Calculated properties

Q: What does r²SCAN+rVV10 give for GdBiSe3 [#160]?
A: The sizes of spin moments (with spin-orbit coupling, Gd) is 6.95 μB.

Task: estimate the r²SCAN+U result for KPbMoF6 [#163].
Answer: sizes of spin moments (with spin-orbit coupling, Mo) 1.76 μB and net spin moment (with spin-orbit coupling) 2.99 μB per formula unit

Task: estimate the DFT-r2SCAN result for Na4PuO4(OH)3·2H2O [P-1].
Answer: sizes of spin moments (with spin-orbit coupling, Pu) 0.90 μB and net spin moment (with spin-orbit coupling) 0.94 μB per formula unit

Task: estimate the DFT-r2SCAN result for VCuSb [P4/nmm].
Answer: sizes of spin moments (with spin-orbit coupling, V) 1.36 μB

Q: What does DFT-r2SCAN give for ScRuPdSn [#216]?
A: The sizes of spin moments (with spin-orbit coupling, Ru) is 0.16 μB and the net spin moment (with spin-orbit coupling) is 0.23 μB per formula unit.

Q: What does DFT-r2SCAN give for BaPtPuS3 [Cmcm]?
A: The sizes of spin moments (with spin-orbit coupling, Pu) is 4.10 μB.

Task: estimate the DFT-r2SCAN result for EuMg2OsH8 [#164].
Answer: sizes of spin moments (with spin-orbit coupling, Eu) 6.75 μB and net spin moment (with spin-orbit coupling) 6.98 μB per formula unit

Task: estimate the r²SCAN+rVV10 result for NaBiPaS4 [#74].
Answer: sizes of spin moments (with spin-orbit coupling, Pa) 0.83 μB

Task: estimate the r²SCAN+rVV10 result for Sr2CoIr [#160].
Answer: sizes of spin moments (with spin-orbit coupling, Co) 1.59 μB and sizes of spin moments (with spin-orbit coupling, Ir) 0.41 μB

Task: estimate the DFT-r2SCAN result for KPdIrO6 [#149].
Answer: sizes of spin moments (with spin-orbit coupling, Ir) 0.59 μB and net spin moment (with spin-orbit coupling) 1.80 μB per formula unit

Task: estimate the DFT-r2SCAN result for Sc5HfIn3 [#193].
Answer: sizes of spin moments (with spin-orbit coupling, Hf) 0.62 μB and net spin moment (with spin-orbit coupling) 1.50 μB per formula unit

Q: What does DFT-r2SCAN give for Sr4SnRuO8 [P4/mmm]?
A: The sizes of spin moments (with spin-orbit coupling, Ru) is 1.15 μB and the net spin moment (with spin-orbit coupling) is 2.04 μB per formula unit.

Task: estimate the r²SCAN+U result for CsKNpCl6 [#163].
Answer: sizes of spin moments (with spin-orbit coupling, Np) 2.73 μB and net spin moment (with spin-orbit coupling) 2.87 μB per formula unit

Q: What does DFT-r2SCAN give for PuPdIn [#194]?
A: The sizes of spin moments (with spin-orbit coupling, Pu) is 4.84 μB.

Task: estimate the r²SCAN+rVV10 result for Na2CaNpCl8 [P2/m].
Answer: sizes of spin moments (with spin-orbit coupling, Np) 2.71 μB and net spin moment (with spin-orbit coupling) 2.87 μB per formula unit

Task: estimate the DFT-r2SCAN result for CaBiRhO6 [#163].
Answer: sizes of spin moments (with spin-orbit coupling, Rh) 0.86 μB

Task: estimate the DFT-r2SCAN result for RuPt4 [#87].
Answer: sizes of spin moments (with spin-orbit coupling, Ru) 0.53 μB and net spin moment (with spin-orbit coupling) 0.77 μB per formula unit

Task: estimate the DFT-r2SCAN result for Sc3CoSb2 [#62].
Answer: sizes of spin moments (with spin-orbit coupling, Co) 0.72 μB

Task: estimate the DFT-r2SCAN result for Ti2TaCo [P4/mmm].
Answer: sizes of spin moments (with spin-orbit coupling, Co) 1.33 μB and net spin moment (with spin-orbit coupling) 0.76 μB per formula unit

Task: estimate the DFT-r2SCAN result for V3Mo2Au [P4/mmm].
Answer: sizes of spin moments (with spin-orbit coupling, Mo) 0.29 μB

Task: estimate the r²SCAN+rVV10 result for Na2NpGeTe4 [#10].
Answer: sizes of spin moments (with spin-orbit coupling, Np) 3.11 μB

Q: What does DFT-r2SCAN give for Ca2Pt2O7 [Fd-3m]?
A: The sizes of spin moments (with spin-orbit coupling, Pt) is 0.02 μB and the net spin moment (with spin-orbit coupling) is 0.37 μB per formula unit.

Q: What does r²SCAN+rVV10 give for Fr2U3S6 [#12]?
A: The sizes of spin moments (with spin-orbit coupling, U) is 2.22 μB and the net spin moment (with spin-orbit coupling) is 7.65 μB per formula unit.

Q: What does r²SCAN+rVV10 give for Rb2Pu2Br7 [Cmmm]?
A: The sizes of spin moments (with spin-orbit coupling, Pu) is 5.08 μB and the net spin moment (with spin-orbit coupling) is 10.73 μB per formula unit.

Q: What does DFT-r2SCAN give for CrPd6Bi [#123]?
A: The sizes of spin moments (with spin-orbit coupling, Cr) is 3.46 μB.

Task: estimate the DFT-r2SCAN result for MgPtCm2O6 [#14].
Answer: sizes of spin moments (with spin-orbit coupling, Cm) 6.20 μB

Q: What does r²SCAN+rVV10 give for CsBeNpTe3 [#11]?
A: The sizes of spin moments (with spin-orbit coupling, Np) is 3.67 μB.

Q: What does DFT-r2SCAN give for Ra3Gd2MoO9 [#164]?
A: The sizes of spin moments (with spin-orbit coupling, Gd) is 6.77 μB and the net spin moment (with spin-orbit coupling) is 13.94 μB per formula unit.

Task: estimate the DFT-r2SCAN result for ScHfCo2 [#225].
Answer: sizes of spin moments (with spin-orbit coupling, Sc) 0.27 μB, sizes of spin moments (with spin-orbit coupling, Hf) 0.27 μB, sizes of spin moments (with spin-orbit coupling, Co) 1.23 μB and net spin moment (with spin-orbit coupling) 1.15 μB per formula unit

Q: What does DFT-r2SCAN give for Co2RuIr [#119]?
A: The sizes of spin moments (with spin-orbit coupling, Co) is 1.85 μB, the sizes of spin moments (with spin-orbit coupling, Ru) is 0.49 μB and the net spin moment (with spin-orbit coupling) is 4.09 μB per formula unit.

Q: What does r²SCAN+rVV10 give for Ba2Ag3US6 [#12]?
A: The sizes of spin moments (with spin-orbit coupling, U) is 1.09 μB.

Q: What does DFT-r2SCAN give for YbPd [Pnma]?
A: The sizes of spin moments (with spin-orbit coupling, Yb) is 0.19 μB.